Simulation summary

GGA-PBEsol gives TaWRh4Ni2 in C2 a volume of 13.4 Å³ per atom.
vdW-DF predicts that Pd4Au5 in No. 12 has a volume of 18.0 Å³ per atom.
PET-OMAD-S (machine-learned potential) predicts that SnGeTe2 in No. 166 has a volume of 28.2 Å³ per atom.
mBEEF gives Cs2AgCuTe2 in P-6m2 a volume of 36.6 Å³ per atom.
MACE-MPA-0 (machine-learned potential) gives Mn2Pt5Co in No. 156 (+3% biaxial strain in the (0001) plane) a volume of 15.3 Å³ per atom.
MACE-MPA-0 (machine-learned potential) gives Ba2IrN6 in Fm-3m a volume of 18.7 Å³ per atom.
rVV10 predicts that Nb2Mo3Se10 in No. 8 has a volume of 21.8 Å³ per atom.
SevenNet-l3i5 (machine-learned potential) predicts that LiPbTeF in No. 129 has a volume of 22.4 Å³ per atom.